First-principles data

Pt3Cd intermetallic (Cmmm, No. 65) by PBE → crystallographic density Dx 17.66 g/cm3, E_hull (compound itself excluded from the hull) -30 meV atom⁻¹, cohesion energy 4.53 eV per atom, D(EF) 0.87 per eV per atom
Gd2Cu3 intermetallic (Cmce, No. 64) by r2SCAN → crystallographic density Dx 8.72 g/cm3, E_hull (compound itself excluded from the hull) 38 meV atom⁻¹, cohesion energy 4.10 eV per atom, D(EF) 0.67 per eV per atom
α-MoSi2 (I4/mmm) by PBE → crystallographic density Dx 6.20 g/cm3, cohesion energy 5.64 eV per atom, D(EF) 0.08 per eV per atom; vs experimental value: density 6.3 g/cm³ (theoretical (full) density)
calcium rhodium hydride Ca4Rh3H12 (Im-3m, No. 229) by r2SCAN+rVV10 → crystallographic density Dx 4.22 g/cm3, E_hull (compound itself excluded from the hull) -21 meV atom⁻¹, cohesion energy 3.54 eV per atom, D(EF) 0.13 per eV per atom
calcium thorium silicide CaThSi2 (Pmmn, No. 59) by r2SCAN+rVV10 → crystallographic density Dx 5.75 g/cm3, E_hull (compound itself excluded from the hull) 39 meV atom⁻¹, cohesion energy 5.19 eV per atom, D(EF) 0.60 per eV per atom
CuAlTe2 (I-42d) by r2SCAN+rVV10 → crystallographic density Dx 5.31 g/cm3, E_hull (compound itself excluded from the hull) -32 meV atom⁻¹, cohesion energy 3.62 eV per atom; vs experimental value: density 5.5 g/cm³ (chalcopyrite)
potassium tungsten arsenide KW2As2 (I4/mmm, No. 139) by r2SCAN → crystallographic density Dx 8.25 g/cm3, E_hull (compound itself excluded from the hull) 62 meV atom⁻¹, cohesion energy 4.74 eV per atom, D(EF) 0.11 per eV per atom
Co2VSi (Fm-3m) by r2SCAN → crystallographic density Dx 7.33 g/cm3, E_hull (compound itself excluded from the hull) -59 meV atom⁻¹, cohesion energy 5.16 eV per atom, D(EF) 0.67 per eV per atom